Calculated properties

Task: estimate the r2SCAN with a full core hole result for an O atom (neighbours Zn at 1.94 Å (which has 4 O), In at 2.07 Å (6 O), In at 2.10 Å (6 O)) in melt-quenched amorphous InGaZnO₄ (quench rate 3 K/ps) (sample 3, generated by quenching, no defect introduced, smeared by 1 eV, energy axis anchored to the peak position measured for ZnO) (remark: such values missed their lab check; a learned potential made the glass).
Answer: O K-edge absorption threshold (taken at a cross-section of 0.25 Mb) 531.46 eV, O K-edge XAS centroid (528–548 eV) 538.23 eV, O K-edge XANES peak energy (peak 1 of 4) 533.2 eV, energy position of oxygen K-edge XANES peak 2 of 4 537.4 eV, energy of the 3rd of 4 absorption maxima at the oxygen K edge 539.8 eV and energy position of peak 4 of 4 in the O K-edge X-ray absorption near-edge structure 544.4 eV

Q: What does LAK with a full core hole on r2SCAN geometries give for an O atom (neighbours Ga at 1.83 Å (which has 4 O), Ga at 1.87 Å (4 O), In at 2.09 Å (5 O)) in amorphous In-Ga oxide (In:Ga = 1:1) (defect-free, quenched sample 3, 1 eV broadening, energy scale calibrated to ZnO's measured peak) (remark: such values missed their lab check; a learned potential made the glass)?
A: The O K-edge absorption threshold (taken at a cross-section of 0.25 Mb) is 532.74 eV, the O K-edge XAS centroid (528–548 eV) is 538.58 eV, the O K-edge XANES peak energy (peak 1 of 3) is 535.1 eV, the energy position of oxygen K-edge XANES peak 2 of 3 is 537.1 eV and the energy of the 3rd of 3 absorption maxima at the oxygen K edge is 546.8 eV.

Q: What does r2SCAN with half a core hole give for an O atom (neighbours Zn at 1.86 Å (which has 4 O), Zn at 1.89 Å (4 O), In at 2.08 Å (5 O)) in amorphous 1:1:4 indium-gallium-zinc oxide (sample 4, generated by quenching, no defect introduced, smeared by 1 eV, energy axis anchored to the peak position measured for ZnO) (remark: such values missed their lab check; a learned potential made the glass)?
A: The O K-edge absorption threshold (taken at a cross-section of 0.25 Mb) is 531.30 eV, the O K-edge XAS centroid (528–548 eV) is 538.67 eV, the O K-edge XANES peak energy (peak 1 of 2) is 536.9 eV and the energy position of oxygen K-edge XANES peak 2 of 2 is 546.3 eV.

Task: estimate the r2SCAN with a full core hole result for an O atom (of a hydroxyl; neighbours Ga at 1.86 Å (which has 4 O), Zn at 1.91 Å (4 O); H at 1.005 Å; 1.0 Å from the defect) at interstitial H (charge +1; as a hydroxyl; nearest metals Zn at 2.4 Å, Ga at 2.5 Å, Zn at 2.6 Å, Zn at 2.8 Å and Zn at 2.9 Å) in amorphous 1:3:6 indium-gallium-zinc oxide (spectral broadening 1 eV, measured ZnO peak used as the energy calibration standard) (remark: such values missed their lab check; a learned potential made the glass).
Answer: O K-edge absorption threshold (taken at a cross-section of 0.25 Mb) 533.94 eV, O K-edge XAS centroid (528–548 eV) 539.88 eV, O K-edge XANES peak energy (peak 1 of 3) 535.7 eV, energy position of oxygen K-edge XANES peak 2 of 3 539.4 eV and energy of the 3rd of 3 absorption maxima at the oxygen K edge 546.7 eV

Q: What does r2SCAN with a full core hole give for an O atom (neighbours Ga at 1.87 Å (which has 4 O), Ga at 1.91 Å (4 O), In at 2.22 Å (6 O), In at 2.46 Å (6 O); 2.22 Å from the defect) at an O vacancy (charge +2; the missing O was bonded to 1 In and 2 Ga; nearest metals Ga at 2.0 Å, In at 2.1 Å, Ga at 2.3 Å, Zn at 2.7 Å and In at 3.4 Å) in amorphous In-Ga-Zn oxide (In:Ga:Zn = 3:1:1) (1 eV broadening, energy scale calibrated to ZnO's measured peak) (remark: such values missed their lab check; a learned potential made the glass)?
A: The O K-edge absorption threshold (taken at a cross-section of 0.25 Mb) is 532.68 eV, the O K-edge XAS centroid (528–548 eV) is 538.36 eV, the O K-edge XANES peak energy (peak 1 of 2) is 535.0 eV and the energy position of oxygen K-edge XANES peak 2 of 2 is 538.7 eV.

Q: What does r2SCAN with half a core hole give for an O atom (neighbours In at 2.04 Å (which has 5 O), In at 2.08 Å (6 O), In at 2.09 Å (5 O)) in amorphous In-Ga-Zn oxide (In:Ga:Zn = 10:1:1) (defect-free, quenched sample 4, 1 eV broadening, energy scale calibrated to ZnO's measured peak) (remark: such values missed their lab check; a learned potential made the glass)?
A: The O K-edge absorption threshold (taken at a cross-section of 0.25 Mb) is 531.23 eV, the O K-edge XAS centroid (528–548 eV) is 538.82 eV, the O K-edge XANES peak energy (peak 1 of 3) is 533.2 eV, the energy position of oxygen K-edge XANES peak 2 of 3 is 538.3 eV and the energy of the 3rd of 3 absorption maxima at the oxygen K edge is 540.7 eV.

Task: estimate the r2SCAN with half a core hole result for an O atom (neighbours Zn at 1.89 Å (which has 4 O), Zn at 1.98 Å (4 O), In at 2.04 Å (6 O), In at 2.15 Å (6 O)) in a-InZnO (In:Zn = 1:1) (sample 4, generated by quenching, no defect introduced, smeared by 1 eV, energy axis anchored to the peak position measured for ZnO) (remark: such values missed their lab check; a learned potential made the glass).
Answer: O K-edge absorption threshold (taken at a cross-section of 0.25 Mb) 532.22 eV, O K-edge XAS centroid (528–548 eV) 538.90 eV, O K-edge XANES peak energy (peak 1 of 2) 534.1 eV and energy position of oxygen K-edge XANES peak 2 of 2 537.4 eV

Q: What does r2SCAN with half a core hole give for an O atom (neighbours Zn at 1.93 Å (which has 4 O), Zn at 1.95 Å (4 O), In at 2.14 Å (6 O), Ga at 2.16 Å (5 O); 3.12 Å from the defect) at an O vacancy (charge 0; the missing O was bonded to 1 Ga and 2 Zn; nearest metals Ga at 1.6 Å, Zn at 1.6 Å, Zn at 2.8 Å, Zn at 3.0 Å and Zn at 3.3 Å) in amorphous In-Ga-Zn oxide (In:Ga:Zn = 2:1:1) (1 eV broadening, energy scale calibrated to ZnO's measured peak) (remark: such values missed their lab check; a learned potential made the glass)?
A: The O K-edge absorption threshold (taken at a cross-section of 0.25 Mb) is 531.93 eV, the O K-edge XAS centroid (528–548 eV) is 538.83 eV, the O K-edge XANES peak energy (peak 1 of 2) is 535.1 eV and the energy position of oxygen K-edge XANES peak 2 of 2 is 539.3 eV.

Task: estimate the LAK with a full core hole on r2SCAN geometries result for an O atom (neighbours Ga at 1.85 Å (which has 4 O), Ga at 1.85 Å (4 O), In at 2.15 Å (5 O)) in amorphous In-Ga-Zn oxide (In:Ga:Zn = 2:2:1) (defect-free, quenched sample 4, 1 eV broadening, energy scale calibrated to ZnO's measured peak) (remark: such values missed their lab check; a learned potential made the glass).
Answer: O K-edge absorption threshold (taken at a cross-section of 0.25 Mb) 532.43 eV, O K-edge XAS centroid (528–548 eV) 538.71 eV, O K-edge XANES peak energy (peak 1 of 3) 534.1 eV, energy position of oxygen K-edge XANES peak 2 of 3 539.9 eV and energy of the 3rd of 3 absorption maxima at the oxygen K edge 546.6 eV

Task: estimate the r2SCAN with half a core hole result for an O atom (neighbours In at 2.11 Å (which has 5 O), In at 2.26 Å (5 O), In at 2.26 Å (5 O), In at 2.62 Å (6 O); 2.75 Å from the defect) at an O vacancy (charge 0; the missing O was bonded to 3 In; nearest metals In at 1.5 Å, In at 2.0 Å, In at 2.3 Å, In at 3.4 Å and In at 3.6 Å) in amorphous In₂O₃ (a-In₂O₃) (spectral broadening 1 eV, measured ZnO peak used as the energy calibration standard) (remark: such values missed their lab check; a learned potential made the glass; it may ionize in a larger cell).
Answer: O K-edge absorption threshold (taken at a cross-section of 0.25 Mb) 530.59 eV, O K-edge XAS centroid (528–548 eV) 537.67 eV, O K-edge XANES peak energy (peak 1 of 4) 532.6 eV, energy position of oxygen K-edge XANES peak 2 of 4 535.2 eV, energy of the 3rd of 4 absorption maxima at the oxygen K edge 537.2 eV and energy position of peak 4 of 4 in the O K-edge X-ray absorption near-edge structure 543.9 eV

Task: estimate the LAK with a full core hole on r2SCAN geometries result for an O atom (neighbours In at 2.00 Å (which has 5 O), In at 2.07 Å (5 O), In at 2.10 Å (6 O)) in a-InGaO (In:Ga = 3:1) (sample 2, generated by quenching, no defect introduced, smeared by 1 eV, energy axis anchored to the peak position measured for ZnO) (remark: such values missed their lab check; a learned potential made the glass).
Answer: O K-edge absorption threshold (taken at a cross-section of 0.25 Mb) 531.74 eV, O K-edge XAS centroid (528–548 eV) 537.96 eV, O K-edge XANES peak energy (peak 1 of 2) 533.2 eV and energy position of oxygen K-edge XANES peak 2 of 2 537.6 eV

Q: What does LAK with a full core hole on r2SCAN geometries give for an O atom (neighbours In at 2.07 Å (which has 6 O), In at 2.09 Å (6 O), In at 2.12 Å (5 O)) in amorphous 1:2:1 indium-gallium-zinc oxide (sample 1, generated by quenching, no defect introduced, smeared by 1 eV, energy axis anchored to the peak position measured for ZnO) (remark: such values missed their lab check; a learned potential made the glass)?
A: The O K-edge absorption threshold (taken at a cross-section of 0.25 Mb) is 531.56 eV, the O K-edge XAS centroid (528–548 eV) is 538.28 eV, the O K-edge XANES peak energy (peak 1 of 3) is 533.8 eV, the energy position of oxygen K-edge XANES peak 2 of 3 is 536.7 eV and the energy of the 3rd of 3 absorption maxima at the oxygen K edge is 547.0 eV.

Q: What does LAK with a full core hole on r2SCAN geometries give for an O atom (neighbours Zn at 2.04 Å (which has 4 O), In at 2.16 Å (5 O), In at 2.25 Å (5 O), In at 2.27 Å (6 O); 2.88 Å from the defect) at an O vacancy (charge 0; the missing O was bonded to 2 In and 2 Ga; nearest metals Ga at 1.5 Å, Ga at 1.9 Å, In at 2.4 Å, In at 2.5 Å and Zn at 3.5 Å) in amorphous 4:2:3 indium-gallium-zinc oxide (spectral broadening 1 eV, measured ZnO peak used as the energy calibration standard) (remark: such values missed their lab check; a learned potential made the glass; it may ionize in a larger cell)?
A: The O K-edge absorption threshold (taken at a cross-section of 0.25 Mb) is 531.50 eV, the O K-edge XAS centroid (528–548 eV) is 537.99 eV, the O K-edge XANES peak energy (peak 1 of 2) is 533.0 eV and the energy position of oxygen K-edge XANES peak 2 of 2 is 536.7 eV.

Q: What does r2SCAN with a full core hole give for an O atom (neighbours Ga at 1.78 Å (which has 4 O), Zn at 1.87 Å (4 O), Zn at 1.96 Å (4 O)) in amorphous 1:3:2 indium-gallium-zinc oxide (sample 3, generated by quenching, no defect introduced, smeared by 1 eV, energy axis anchored to the peak position measured for ZnO) (remark: such values missed their lab check; a learned potential made the glass)?
A: The O K-edge absorption threshold (taken at a cross-section of 0.25 Mb) is 532.20 eV, the O K-edge XAS centroid (528–548 eV) is 538.72 eV, the O K-edge XANES peak energy (peak 1 of 3) is 534.2 eV, the energy position of oxygen K-edge XANES peak 2 of 3 is 537.0 eV and the energy of the 3rd of 3 absorption maxima at the oxygen K edge is 541.5 eV.

Q: What does r2SCAN with a full core hole give for an O atom (neighbours Ga at 1.79 Å (which has 4 O), Zn at 1.94 Å (4 O), Zn at 2.05 Å (4 O)) in amorphous 3:1:2 indium-gallium-zinc oxide (sample 4, generated by quenching, no defect introduced, smeared by 1 eV, energy axis anchored to the peak position measured for ZnO) (remark: such values missed their lab check; a learned potential made the glass)?
A: The O K-edge absorption threshold (taken at a cross-section of 0.25 Mb) is 532.22 eV, the O K-edge XAS centroid (528–548 eV) is 538.64 eV, the O K-edge XANES peak energy (peak 1 of 2) is 534.2 eV and the energy position of oxygen K-edge XANES peak 2 of 2 is 536.3 eV.

Q: What does LAK with a full core hole on r2SCAN geometries give for an O atom (neighbours Ga at 1.90 Å (which has 4 O), Ga at 1.93 Å (5 O), Ga at 1.93 Å (4 O)) in amorphous Ga₂O₃ (a-Ga₂O₃) (sample 2, generated by quenching, no defect introduced, smeared by 1 eV, energy axis anchored to the peak position measured for ZnO) (remark: such values missed their lab check; a learned potential made the glass)?
A: The O K-edge absorption threshold (taken at a cross-section of 0.25 Mb) is 532.76 eV, the O K-edge XAS centroid (528–548 eV) is 538.44 eV, the O K-edge XANES peak energy (peak 1 of 4) is 534.3 eV, the energy position of oxygen K-edge XANES peak 2 of 4 is 536.6 eV, the energy of the 3rd of 4 absorption maxima at the oxygen K edge is 538.6 eV and the energy position of peak 4 of 4 in the O K-edge X-ray absorption near-edge structure is 546.4 eV.

Task: estimate the LAK with a full core hole on r2SCAN geometries result for an O atom (neighbours Zn at 1.95 Å (which has 4 O), Zn at 2.13 Å (4 O), In at 2.18 Å (5 O), In at 2.30 Å (6 O); 2.21 Å from the defect) at an O vacancy (charge +2; the missing O was bonded to 1 In and 4 Zn; nearest metals Zn at 2.0 Å, Zn at 2.0 Å, In at 2.3 Å, Zn at 2.8 Å and Zn at 2.9 Å) in a-InZnO (In:Zn = 1:3) (spectral broadening 1 eV, measured ZnO peak used as the energy calibration standard) (remark: such values missed their lab check; a learned potential made the glass).
Answer: O K-edge absorption threshold (taken at a cross-section of 0.25 Mb) 531.59 eV, O K-edge XAS centroid (528–548 eV) 538.16 eV, O K-edge XANES peak energy (peak 1 of 3) 533.7 eV, energy position of oxygen K-edge XANES peak 2 of 3 535.8 eV and energy of the 3rd of 3 absorption maxima at the oxygen K edge 546.5 eV

Task: estimate the r2SCAN with half a core hole result for an O atom (neighbours Zn at 1.97 Å (which has 4 O), Zn at 2.06 Å (5 O), In at 2.09 Å (6 O)) in amorphous 5:1:6 indium-gallium-zinc oxide (sample 3, generated by quenching, no defect introduced, smeared by 1 eV, energy axis anchored to the peak position measured for ZnO) (remark: such values missed their lab check; a learned potential made the glass).
Answer: O K-edge absorption threshold (taken at a cross-section of 0.25 Mb) 531.11 eV, O K-edge XAS centroid (528–548 eV) 538.23 eV, O K-edge XANES peak energy (peak 1 of 5) 532.9 eV, energy position of oxygen K-edge XANES peak 2 of 5 535.9 eV, energy of the 3rd of 5 absorption maxima at the oxygen K edge 538.2 eV and energy position of peak 4 of 5 in the O K-edge X-ray absorption near-edge structure 541.4 eV

Q: What does r2SCAN with half a core hole give for an O atom (neighbours Zn at 2.08 Å (which has 4 O), In at 2.14 Å (5 O), In at 2.15 Å (5 O), In at 2.28 Å (6 O); 2.69 Å from the defect) at an O vacancy (charge 0; the missing O was bonded to 2 In and 2 Zn; nearest metals In at 1.4 Å, Zn at 1.8 Å, Zn at 2.6 Å, In at 2.6 Å and Zn at 3.1 Å) in amorphous 5:1:3 indium-gallium-zinc oxide (spectral broadening 1 eV, measured ZnO peak used as the energy calibration standard) (remark: such values missed their lab check; a learned potential made the glass)?
A: The O K-edge absorption threshold (taken at a cross-section of 0.25 Mb) is 531.32 eV, the O K-edge XAS centroid (528–548 eV) is 538.21 eV, the O K-edge XANES peak energy (peak 1 of 4) is 533.3 eV, the energy position of oxygen K-edge XANES peak 2 of 4 is 535.6 eV, the energy of the 3rd of 4 absorption maxima at the oxygen K edge is 540.5 eV and the energy position of peak 4 of 4 in the O K-edge X-ray absorption near-edge structure is 545.9 eV.

Task: estimate the r2SCAN with half a core hole result for an O atom (neighbours Zn at 1.97 Å (which has 4 O), Zn at 2.08 Å (5 O), In at 2.12 Å (5 O), In at 2.21 Å (6 O)) in amorphous In-Ga-Zn oxide (In:Ga:Zn = 4:1:1) (defect-free, quenched sample 4, 1 eV broadening, energy scale calibrated to ZnO's measured peak) (remark: such values missed their lab check; a learned potential made the glass).
Answer: O K-edge absorption threshold (taken at a cross-section of 0.25 Mb) 531.84 eV, O K-edge XAS centroid (528–548 eV) 538.44 eV, O K-edge XANES peak energy (peak 1 of 2) 534.4 eV and energy position of oxygen K-edge XANES peak 2 of 2 538.8 eV